First-principles data

## SiP2O7 (P63/m), -2% biaxial strain in the (0001) plane
revTPSS results
calculated VBM–CBM gap: 6.36 eV

## PbHg4S3Se2 (C2/m), on the lattice of PbCd4S3Se2
DFT (PBEsol) results
calculated VBM–CBM gap: 0.00 eV

## Cl (Cmce, no. 64), at 1.5 gigapascals
HSE06+D3 results
calculated VBM–CBM gap: 4.25 eV

## Ti2Au3 (Cmcm, no. 63)
HSE06 hybrid DFT results
calculated VBM–CBM gap: 0.00 eV

## Pb3SeTe2 (P-3m1, no. 164)
AM05 results
calculated VBM–CBM gap: 0.63 eV

## BaSrTi2O6 (Pmm2)
mBJ results
calculated VBM–CBM gap: 3.13 eV
observed: Ba0.5Sr0.5TiO3 (alloy, Pm-3m): optical gap 3.96 eV (film)

## Ca3Ag2Sn (P4/mmm, no. 123), using the Ca3Ag2Ga cell parameters
WC results
calculated VBM–CBM gap: 0.00 eV

## BaAg2SiSe2Te2 (Fmm2, no. 42), +3% axial strain along [001] at fixed cross-section
HSE06 hybrid DFT results
calculated VBM–CBM gap: 1.37 eV

## antiperovskite Ti3AlN, ε_biax = +1.5% in the (111) plane
HSE06 hybrid DFT results
calculated VBM–CBM gap: 0.00 eV

## MgZn3Cd2S2Se4 (Cm, no. 8)
HSE06 hybrid DFT results
calculated VBM–CBM gap: 2.18 eV

## In6GaP2Sb5 (R3m, no. 160), at 6 gigapascals
MS1 results
calculated VBM–CBM gap: 0.00 eV

## rock-salt MgTe
HSE06+D3 results
calculated VBM–CBM gap: 1.06 eV
observed: MgTe (phase not stated): band gap 3.5 eV (approximate value)

## VMoPd8 (P4/m), on the lattice of VMoNi8
AM05 results
calculated VBM–CBM gap: 0.00 eV

## In2AsB2P5 (I-4m2, no. 119)
HSE06 hybrid DFT results
calculated VBM–CBM gap: 0.00 eV

## SrPd5Ge2 (Immm, no. 71), at 9 gigapascals
TASK results
calculated VBM–CBM gap: 0.00 eV

## C7H4NiO2S7 (C2/c, no. 15)
DSH results
calculated VBM–CBM gap: 1.17 eV